Calculations on a full inhibitor layer of 1,2,4-triazole (bound by triazole → C2H2N3* + ½ H2) on TiN(100) (clean surface) (1.78 nm² cell, 5.6 molecules per nm²) with r²SCAN+rVV10 yield an average N-Ti distance in the surface bonds of 2.17 Å, a mean fragment charge (Bader) for the largest adsorbed piece of a molecule of -0.66 e and a supercell dipole moment change from the uninhibited surface, positive when the positive end points to the vacuum of -3.38 e Å.
Calculations on SnS-structured monolayer SnTe (at -2% strain along the armchair axis with the other axis held, in a form with the polar displacement turned along the zigzag axis, on the polar form's lattice) with r2SCAN (remark: not checked against measurements) yield a total energy with respect to the polar structure of 9.66 meV per 4-atom cell.
With r²SCAN-D4//ωB97X-D3(BJ), we obtain for dissociative electron attachment to gas-phase P(OH) giving P⁻ + OH (remark: not checked against measurements) a 0 K thermochemical limit for the reaction of 3.00 eV.
Calculations on a vacancy of O next to a vacancy of O in bixbyite In2O3 [Ia-3] (in its lowest form at each charge) with r2SCAN (remark: the pair may not be bound; not checked against measurements) yield a relaxation volume for q = +4, EF at the VBM of 10.9 Å^3, a trace of the relaxation volume tensor for q = +4, EF at the CBM of 32.5 Å^3, a lower bound over defect orientations of the formation energy change per unit tensile biaxial strain in the (001) plane, charge +4, Fermi level at VBM of -121 meV/%, a biaxial strain coefficient of the defect formation energy ((001) plane, tensile positive), highest value over all orientations, charge state +4, Fermi energy at the valence-band edge of -110 meV/%, a lowest slope of formation energy vs. tensile strain among defect orientations, uniaxial stress along [110], charge +4, Fermi level at the valence band maximum of -78 meV/% and a maximum strain derivative of the defect formation energy over orientations, uniaxial tension along [110], charge state +4, Fermi level at the VBM of -5 meV/%.
With transition-state theory on ωB97M-V//r²SCAN+rVV10, we obtain for Hf(NO3)4 adsorbed on a full inhibitor layer of acetic acid (bound by AcOH + OH* → C2H3O2* + H2O; 3.4 per nm²) on amorphous SiO2 with 4.1 OH per nm² (1.45 nm² cell, gas at 10 Pa) (remark: not checked against measurements; one patch of a glass that a learned potential made; the slab has a lower form; with estimated vibrations) a log₁₀ of the equilibrium fractional surface coverage of the undissociated molecule at 250 °C, reactions excluded of -1.9.
With RPBE//r²SCAN+rVV10, we obtain for the reaction Hf(OiPr)4 → Hf(OiPr)3* + OiPr* (Hf(OiPr)4 = tetraisopropoxohafnium) on bare molybdenum(110) (1.54 nm² cell) (remark: r2SCAN+rVV10 missed its lab check on barriers) an Ea from the adsorbed state of 0.41 eV and an energy of the transition state with respect to the separated reactants of 0.62 eV.
Calculations on a 180° domain wall of (010) orientation in Hf0.500Zr0.500O2 in its polar orthorhombic Pca2_1 structure (with the tetragonal pattern reversed and the polar layers in register, which is locally Pbca, one random arrangement of 168 sites) with r²SCAN+rVV10 yield a mean bond length dav of Zr away from the domain wall of 2.158 Å, a mean bond length dav of Hf away from the domain wall of 2.145 Å, a mean bond distance around Zr atoms at the domain wall of 2.157 Å and a mean bond distance around Hf atoms at the domain wall of 2.143 Å.
Calculations on an interstitial N2 molecule in amorphous In-Ga-Zn oxide (In:Ga:Zn = 10:1:1) (at a site beside a void where it rests at charge 0 as an N2 molecule, with N bonded to no metal, and N bonded to Zn at 2.32 Å, Fermi level at the conduction band minimum, against N2 gas) with DD-PBE0 (remark: a learned potential made the glass; not checked against measurements; without dispersion; one site in one model) yield a formation energy of the defect in the 0 charge state of 1.99 eV.
Calculations on the point defect Cr_Ti in anatase titanium dioxide [I41/amd] (in its lowest form at each charge) with HSE06 (remark: not checked against measurements) yield a V_rel (q = 0) of -2.1 Å^3.
With rev-vdW-DF2, we obtain for the dissociation of adsorbed Mo(PF3)2 into adsorbed Mo(PF3) and PF3 on the Si-terminated (112) surface of tetragonal MoSi2 (remark: this method puts whole depositions too far uphill) a ΔE_rxn (species adsorbed separately) of 1.30 eV.
With harmonic transition-state theory on optB88-vdW//rev-vdW-DF2, we obtain for the reaction CH3C(C)C(C)CH3* → CH3C(C)C(C)CH2* + H* on Ru(10-11) (remark: the same calculation in rev-vdW-DF2 missed its lab check on barriers) a 200 °C forward rate constant, log10(k/s⁻¹) of 3.9, a 300 °C forward rate constant, log10(k/s⁻¹) of 5.4, a 400 °C forward rate constant, log10(k/s⁻¹) of 6.4 and a log10 of the backward rate constant in site⁻¹ s⁻¹ at 300 °C and unit coverages of 6.4.
Calculations on a 4-layer MoSe2 nanosheet with AbA–BcB–CbC–AcA interlayer registry (sites lettered from the bottom, anions in capitals) with r²SCAN+rVV10 yield a vertical distance between the adjacent surface atomic planes of layers 1 and 2, counted from the bottom of 3.251 Å, a vertical distance between the adjacent surface atomic planes of layers 2 and 3, counted from the bottom of 3.247 Å and a vertical distance between the adjacent surface atomic planes of layers 3 and 4, counted from the bottom of 3.251 Å.
Calculations on the gas-phase reaction MoO(NMe2)4 → MoO(NMe2)3 + NMe2 with a collision-limit estimate on CCSD(T)//PBE0-D3(BJ) (remark: not checked against measurements) yield a log10 of an upper bound on the high-pressure rate constant in s⁻¹ at 200 °C of 2.6, a log10 of an upper bound on the high-pressure rate constant in s⁻¹ at 300 °C of 5.6 and a log10 of an upper bound on the high-pressure rate constant in s⁻¹ at 400 °C of 7.7.
Calculations on an ordered monolayer of the phosphonic acid C12H27O3P (R-PO(OH)2 → RPO3H* + H*, R = dodecyl, H* on a surface anion) on bare wurtzite ZnO(10-10) with BEEF-vdW on rev-vdW-DF2 geometries (remark: not checked against measurements; a small difference, which magnifies errors; at one density or more, protons moved, so the layer isn't quite the equation's product) yield a ΔE per added molecule (2.39 → 2.98 molecules/nm², ΔE < 0 favorable) of -2.8 eV.
Calculations on Sr-doped polar orthorhombic ZrO2 (Pca2₁) with Sr on 3.12% of cation sites and charge-compensating vacancies on 1.56% of O sites (stress-free, one quasi-random Zr31SrO63 cell) with r²SCAN+rVV10 yield a cell volume divided by the number of cation sites of 34.15 Å^3 and an average polar distortion amplitude per anion, measured from the fluorite positions of 0.281 Å.
Calculations on a Ga atom (neighbours O at 1.80, 1.84 and 1.85 Å; H at 1.62 Å; nearest metal Ga at 3.15 Å; 1.62 Å from the defect) at an O vacancy holding two H (charge 0; as two H on metals; the missing O was bonded to 2 In and 2 Ga; nearest metals Ga at 2.1 Å, In at 2.1 Å, Ga at 2.2 Å, In at 2.5 Å and Ga at 3.3 Å) in amorphous In-Ga-O with In:Ga = 3:1 with LAK on r²SCAN geometries (remark: such values missed their lab check; a learned potential made the glass) yield a C_Q(⁷¹Ga) of -13.8 MHz and an electric-field-gradient (EFG) asymmetry η of 0.31.
Calculations on a free-standing (011) film of 8 cation layers cut from polar orthorhombic (Pca21) HfO2 (polar axis c, with 3 × (O replaced by 2 F) on each face per 37 Å² cell) with r²SCAN+rVV10 (remark: not checked against measurements; the k-mesh can miss a band edge) yield an electron affinity of the P+ face measured from the bulk EC of 3.39 eV and a bulk-referenced electron affinity (negative polarization face) of 4.54 eV.
With HSE06 on r²SCAN geometries, we obtain for an In atom (bonded to 5 O; 2.52 Å from the defect) at an O vacancy holding two H (charge +2; as one H on metal and a hydroxyl; the missing O was bonded to 3 In and 1 Ga; nearest metals Ga at 1.8 Å, In at 2.3 Å, In at 2.5 Å, In at 2.5 Å and Ga at 3.6 Å) in amorphous mixed oxide of indium, gallium and zinc in the atomic proportions 2:1:2 (remark: such values missed their lab check, which had only other elements; a learned potential made the glass) a ¹¹⁵In nuclear quadrupole coupling constant (C_Q) of -281 MHz.
With rev-vdW-DF2, we obtain for the formation of AlCl* and N(CH3)2* from Al(N(CH3)2)Cl* on the Al3Ta(110) surface terminated by aluminum a transition-state Al–N bond length for the bond being broken of 2.92 Å, a ν‡ (magnitude of the imaginary frequency, fixed slab) of 186 cm⁻¹, a transition-state net Bader charge of the adsorbate of -0.79 e and a ZPE difference between transition state and initial state of -0.04 eV.
With r2SCAN, we obtain for the 13 O atoms (those within 4 Å of the defect) at an O vacancy (charge +2; the missing O was bonded to 4 In; nearest metals In at 2.1 Å, In at 2.4 Å, In at 2.5 Å, In at 2.6 Å and Zn at 3.7 Å) in amorphous In-Ga-Zn oxide (In:Ga:Zn = 5:1:3) (remark: not checked against measurements; a learned potential made the glass; without the cell's charged background, about 0.2 eV higher per unit of positive charge) a mean initial-state ΔEB(O 1s) relative to the same atoms with no defect of 0.28 eV.
With RPBE, we obtain for one Ni atom on the otherwise adsorbate-free, distorted (100) surface of cubic TaN (unreacted with the surface) (remark: the same calculation in r2SCAN+rVV10 missed its lab check; a soft, vacancy-free slab, unlike the real crystal) an Eb = E_slab + E_atom − E_slab+atom of 2.73 eV.
With PBE0-D3(BJ)//ωB97X-D3(BJ), we obtain for the gas-phase dissociative electron attachment e⁻ + SiH2(NHMe2) → SiH2⁻ + HNMe2 (remark: not checked against measurements) a 0 K thermochemical limit for the reaction of 0.27 eV.
Calculations on gaseous Mo((CH3)3CNH)F5 with ωB97X-D3(BJ) yield a permanent dipole moment of 5.87 D.
With r²SCAN-D4//ωB97X-D3(BJ), we obtain for the gas-phase dissociative electron attachment e⁻ + Si(allyl)H3 → Si(allyl)H2 + H⁻ (remark: not checked against measurements) a 0 K thermochemical limit for the reaction of 3.03 eV.